Simulation summary

formula	symmetry	system	measured	method	remark	conduction-band effective mass [mₑ]
SrVAsO6	No. 149	-	-	r²SCAN	-	1.11
Ca2Al2O5	No. 71	-	-	r²SCAN	-	0.51
BeZn2Se2Te	No. 156	-	-	GGA-PBEsol	-	0.12
Pb3SnSe2Te2	No. 99	-	-	r²SCAN	-	0.32
Ba2CaB2Se6	No. 12	-	-	r²SCAN	-	0.89
YCl3	No. 59	-	-	HLE17	-	1.41
W2MoSe4Te2	P3m1	+1.5% biaxial strain in the (0001) plane, other dimensions held	-	r2SCAN+D3(BJ)	-	0.43
HfSiO4	P-4m2	-	-	GGA-PBEsol	-	0.33
Mg3Cd2HgTe6	Cm	-	-	r²SCAN	-	0.14
C10H10F6IN2P	No. 12	biaxially strained by -1% in the (100) plane	-	HSE06+D3(BJ)	doubtful	2.24
KAg2SbCl6	No. 146	-	-	TASK	doubtful	1.64
SrSiV2O8	No. 164	-	-	GGA-PBEsol	doubtful: the cell's symmetry or starting geometry may have kept it from a lower structure	3.44
InAl5P2As4	No. 156	biaxially strained by -0.5% in the (0001) plane	-	r2SCAN+D3(BJ)	-	0.34
Cd3Hg2ZnTe6	No. 8	-	-	GGA-PBEsol	doubtful: the gap is so narrow that the bands may be inverted	0.02
Y3Al3In2N8	No. 10	keeping the Y3Sc3In2N8 lattice	-	r²SCAN	-	0.21
HgPbZnCdS4	No. 8	-	-	BEEF-vdW	-	0.35
wurtzite CdS	-	under uniaxial strain of +1% in the [1-100] direction, other dimensions fixed	unstrained CdS (wurtzite, P63mc): electron mass = 0.21 m_e (300 K)	PBEsol+D3(BJ)	-	0.10
Li2Nb2Se3S	P3m1	-	-	WC	-	0.50
ordered K0.25Rb0.75LiTe	No. 107	-	-	N12	-	0.23
GaAl4BP6	No. 156	-	-	r²SCAN	-	0.22
Pb3Nb2O8	R-3m	-	-	DFT-LDA	-	1.69
ScSb3Se4Te2	Cm	-	-	r2SCAN+D3(BJ)	-	0.30
InGa2Al3As6	No. 156	+0.8% strain applied along the [11-20] axis	-	GGA-PBEsol	-	0.08
Ga2TeSe4	No. 87	-1% strain applied along the [001] axis	-	SCAN+rVV10	-	0.25
chalcopyrite CuAlSe2	No. 122	biaxially strained by +1.5% in the (100) plane	-	r²SCAN	-	0.15
C14H24Sn2	No. 12	-	-	r2SCAN+rVV10	doubtful	2.21
C2H6IN	No. 61	-	-	optB88-vdW	-	2.42
AgC2N3	No. 62	biaxially strained by -3% in the (001) plane	-	r²SCAN	doubtful	0.79
Cd2InSbO6	No. 146	under uniaxial strain of +2.25% in the [0001] direction, other dimensions fixed	-	r²SCAN	-	0.18
Cd3Hg3SSe5	No. 156	-	-	M06-SX	-	0.06
C12H12S4	P21/c	-	-	optB88-vdW	-	2.94
CO2	No. 15	-	-	r²SCAN	-	0.70